amorphous SiO2 with 4.1 OH per nm², hydridodimethylaluminium adsorbed on a full inhibitor layer of (dimethylamino)trimethylsilane (bound by SiMe3(NMe2) + H* → SiC3H9* + C2H7N; 2.8 per nm²), 1.45 nm² cell / transition-state theory on ωB97M-V//r²SCAN+rVV10 (remark: not checked against measurements; one patch of a glass that a learned potential made; the slab has a lower form; with estimated vibrations) / Arrhenius activation energy of molecular desorption (250 °C): 0.89 eV / log10 of the rate constant of molecular desorption in s⁻¹ (150 °C): 9.0 / log10 of the rate constant of molecular desorption in s⁻¹ (250 °C): 11.1 / log10 of the rate constant of molecular desorption in s⁻¹ (350 °C): 12.4
W(110) (clean surface), tris(methylcyclopentadienyl)yttrium adsorbed, 1.13 nm² surface unit cell / transition-state theory on optB88-vdW//r²SCAN+rVV10 (remark: not checked against measurements; crowded by its periodic images; the adsorbed molecule has a nearly broken bond) / Arrhenius activation energy of molecular desorption (250 °C): 3.26 eV / log10 of the rate constant of molecular desorption in s⁻¹ (150 °C): -18.7 / log10 of the rate constant of molecular desorption in s⁻¹ (250 °C): -11.2 / log10 of the rate constant of molecular desorption in s⁻¹ (350 °C): -6.2 / log10 of the rate constant of molecular desorption in s⁻¹ (450 °C): -2.6
a-HfO2 (6.7 OH/nm²), methoxo(methyl)bis(methylcyclopentadienyl)hafnium adsorbed on a full inhibitor layer of ethanol (bound by EtOH + OH* → C2H5O* + H2O; 5.9 per nm²), 1.19 nm² surface unit cell / transition-state theory on HSE06-D3(BJ)//r²SCAN+rVV10 (remark: not checked against measurements; one patch of a glass that a learned potential made; with estimated vibrations) / Arrhenius activation energy of molecular desorption (250 °C): 0.80 eV / log10 of the rate constant of molecular desorption in s⁻¹ (150 °C): 9.3 / log10 of the rate constant of molecular desorption in s⁻¹ (250 °C): 11.1 / log10 of the rate constant of molecular desorption in s⁻¹ (350 °C): 12.3
TiN (100), bare, bis(acetylacetonato)dioxomolybdenum adsorbed, 1.78 nm² surface unit cell / transition-state theory on r²SCAN+rVV10 (remark: not checked against measurements; crowded by its periodic images; the adsorbed molecule has a nearly broken bond) / Arrhenius activation energy of molecular desorption (250 °C): 5.48 eV / log10 of the prefactor of molecular desorption in s⁻¹ (250 °C): 21.8 / log10 of the rate constant of molecular desorption in s⁻¹ (150 °C): -43.5 / log10 of the rate constant of molecular desorption in s⁻¹ (250 °C): -31.0 / log10 of the rate constant of molecular desorption in s⁻¹ (350 °C): -22.6 / log10 of the rate constant of molecular desorption in s⁻¹ (450 °C): -16.5
non-crystalline RuO2 skin on Ru(0001) carrying 3.8 OH groups per nm² (native oxide of ruthenium, modelled), trichloro(cyclopentadienyl)hafnium adsorbed, 1.57 nm² surface unit cell / transition-state theory on optB88-vdW//r²SCAN+rVV10 (remark: not checked against measurements; a structure isn't fully relaxed; includes a change of the surface's moments; its electronic state is in doubt; one patch of a glass that a learned potential made) / Arrhenius activation energy of molecular desorption (250 °C): 1.78 eV / log10 of the rate constant of molecular desorption in s⁻¹ (150 °C): -2.2 / log10 of the rate constant of molecular desorption in s⁻¹ (250 °C): 1.9 / log10 of the rate constant of molecular desorption in s⁻¹ (350 °C): 4.6 / log10 of the rate constant of molecular desorption in s⁻¹ (450 °C): 6.6
hydroxyl-covered wurtzite ZnO(0001) (bridging OH coverage 5.6 nm⁻²), (cyclopentadienyl)tris(dimethylamido)hafnium adsorbed, 1.08 nm² surface unit cell / transition-state theory on HSE06-D3(BJ)//r²SCAN+rVV10 (remark: not checked against measurements; a lower, reacted state exists; includes a rearrangement of the surface; the adsorbed molecule has a nearly broken bond; the polar slab has an unscreened field) / Arrhenius activation energy of molecular desorption (250 °C): 2.25 eV / log10 of the rate constant of molecular desorption in s⁻¹ (150 °C): -3.9 / log10 of the rate constant of molecular desorption in s⁻¹ (250 °C): 1.2 / log10 of the rate constant of molecular desorption in s⁻¹ (350 °C): 4.7 / log10 of the rate constant of molecular desorption in s⁻¹ (450 °C): 7.2
distorted cubic TaN(100), bare, tricarbonyl(cycloheptatriene)molybdenum adsorbed, 1.54 nm² surface unit cell / transition-state theory on rev-vdW-DF2//r²SCAN+rVV10 (remark: not checked against measurements; a structure isn't fully relaxed; its electronic state is in doubt; the adsorbed molecule has a nearly broken bond; the ideal slab's distortion is peculiar to this cell) / Arrhenius activation energy of molecular desorption (250 °C): 3.24 eV / log10 of the rate constant of molecular desorption in s⁻¹ (150 °C): -17.6 / log10 of the rate constant of molecular desorption in s⁻¹ (250 °C): -10.2 / log10 of the rate constant of molecular desorption in s⁻¹ (350 °C): -5.2 / log10 of the rate constant of molecular desorption in s⁻¹ (450 °C): -1.6
silicon (100)-(2×1) surface in which every dimer carries one OH group and one hydrogen atom (OH always on the same side of the row), MoCl5 adsorbed, 1.18 nm² surface unit cell / transition-state theory on optB88-vdW//r²SCAN+rVV10 (remark: not checked against measurements; a lower, reacted state exists; includes a surface proton's move) / Arrhenius activation energy of molecular desorption (250 °C): 1.68 eV / log10 of the rate constant of molecular desorption in s⁻¹ (150 °C): -0.9 / log10 of the rate constant of molecular desorption in s⁻¹ (250 °C): 3.0 / log10 of the rate constant of molecular desorption in s⁻¹ (350 °C): 5.6 / log10 of the rate constant of molecular desorption in s⁻¹ (450 °C): 7.4
a-WO3 surface (4.1 OH nm⁻²) representing the native oxide of tungsten, HfCl4 adsorbed on a full inhibitor layer of butylphosphonic acid (bound by BuPO3H2 + OH* → PC4H10O3* + H2O; 1.4 per nm²), less one molecule per cell,, 1.46 nm² surface unit cell / transition-state theory on optB88-vdW//r²SCAN+rVV10 (remark: not checked against measurements; one patch of a glass that a learned potential made; with estimated vibrations) / Arrhenius activation energy of molecular desorption (250 °C): 1.13 eV / log10 of the rate constant of molecular desorption in s⁻¹ (150 °C): 3.8 / log10 of the rate constant of molecular desorption in s⁻¹ (250 °C): 6.4 / log10 of the rate constant of molecular desorption in s⁻¹ (350 °C): 8.1
Ru(0001) (clean surface), H2O adsorbed on a full inhibitor layer of benzenethiol (bound by PhSH → C6H5S* + ½ H2; 1.9 per nm²), 1.57 nm² surface unit cell / transition-state theory on r²SCAN+rVV10 (remark: this method missed its lab check on layers' densities and losses) / Arrhenius activation energy of molecular desorption (250 °C): 0.28 eV / log10 of the prefactor of molecular desorption in s⁻¹ (250 °C): 14.4 / log10 of the rate constant of molecular desorption in s⁻¹ (150 °C): 11.0 / log10 of the rate constant of molecular desorption in s⁻¹ (250 °C): 11.7 / log10 of the rate constant of molecular desorption in s⁻¹ (350 °C): 12.1 / log10 of the rate constant of molecular desorption in s⁻¹ (450 °C): 12.4
amorphous Si3N4 bearing 4.3 fluorine atoms and 4.3 NH groups per square nanometer, tetrakis(tert-butoxo)hafnium adsorbed, 1.16 nm² surface unit cell / transition-state theory on rev-vdW-DF2//r²SCAN+rVV10 (remark: not checked against measurements; crowded by its periodic images; one patch of a glass that a learned potential made; the slab has a lower form) / Arrhenius activation energy of molecular desorption (250 °C): 0.98 eV / log10 of the rate constant of molecular desorption in s⁻¹ (150 °C): 8.9 / log10 of the rate constant of molecular desorption in s⁻¹ (250 °C): 11.1 / log10 of the rate constant of molecular desorption in s⁻¹ (350 °C): 12.7
adsorbate-free (111) surface of CoSi2 whose outermost trilayer is Si-Co-Si, tricarbonyl(trimethylenemethane)ruthenium adsorbed on a full inhibitor layer of (dimethylamino)trimethylsilane (bound by SiMe3(NMe2) → SiC5H14N* + H*; 2.7 per nm²), less one molecule per cell,, 1.10 nm² surface unit cell / transition-state theory on optB88-vdW//r²SCAN+rVV10 (remark: not checked against measurements; with estimated vibrations) / Arrhenius activation energy of molecular desorption (250 °C): 0.86 eV / log10 of the rate constant of molecular desorption in s⁻¹ (150 °C): 7.3 / log10 of the rate constant of molecular desorption in s⁻¹ (250 °C): 9.3 / log10 of the rate constant of molecular desorption in s⁻¹ (350 °C): 10.6